We ran HSE06 on r²SCAN+rVV10 geometries on a free-standing HfO$_{2}$ slab (parent phase: antipolar orthorhombic Pbca, orientation: (100), cation layers: 6) (indexing cell 10.0 Å × 5.2 Å × 5.0 Å, HF uptake of 1 per 26 Å² per side) (remark: not checked against measurements) and found that its surface energy σ (mean of both faces, relative to the crystal and free HF at 0 K) is 0.55 J/m2, its excess energy over the bulk monoclinic (P21/c) polymorph and free HF molecules at 0 K is 206.8 meV per cation, its bulk energy of the parent phase with respect to monoclinic P21/c bulk is 57.8 meV per cation and its ΔE$_{ads}$ per HF vs. the bare slab (exothermic if negative) is -2.308 eV. We ran PBEsol on r²SCAN+rVV10 geometries on a slab model of the orthorhombic Pbcn Hf$_{0.5}$Zr$_{0.5}$O$_{2}$ (010) surface (free-standing, 6 cation layers) (1 H$_{2}$O adsorbed on each side of the slab per 26 Å² cell, Hf and Zr on alternating planes, indexed to a 4.9 × 5.7 × 5.2 Å bulk cell) (remark: the same calculation in r2SCAN+rVV10 missed its lab check; it may have no barrier to the lower form; only metastable) and found that its surface energy σ (mean of both faces, relative to the crystal and free H2O at 0 K) is 0.54 J/m2 and its ΔE$_{ads}$ per H$_{2}$O vs. the bare slab (exothermic if negative) is -1.261 eV. We ran r²SCAN on r²SCAN+rVV10 geometries on a free-standing (001) slab of monoclinic (P21/c) ZrO$_{2}$ with 6 cation layers (uncovered surfaces, 1×2 periodic cell) (remark: not checked against measurements) and found that its surface energy σ (mean of both faces) is 1.51 J/m2, its total energy relative to the bulk m-phase (P21/c) is 420.8 meV per cation and its abs(E$_{vac}$(top face) − E$_{vac}$(bottom face)) is 0.00 eV.